Computed values

The initial uptake of tricarbonyl(1,3-cyclohexadiene)ruthenium after the inhibitor trimethoxy(propyl)silane (100 Pa; a full layer wherever it stays) on clean Ru(0001) vs. amorphous SiO$_2$ with 4.1 OH/nm² (precursor at 10 Pa) was studied in transition-state theory on optB88-vdW//r2SCAN+rVV10 (no better than guessing on published processes) (remark: r2SCAN+rVV10 missed its lab check on sticking probabilities; first steps on ideal surfaces, not a film's selectivity; one patch of a glass that a learned potential made; the limits are for a further step that takes 1 s or no time; the slab has a lower form; this approach missed its lab check on selectivity; uptake on Ru(0001) is rough; uptake on SiO2 may be too low), where its lower bound on log10 of the ratio of uptake rates, Ru(0001) to SiO$_2$, at 150 °C equals -13.1 and its upper limit of log10 of the uptake rate on Ru(0001) over that on SiO$_2$ at 150 °C equals -4.6.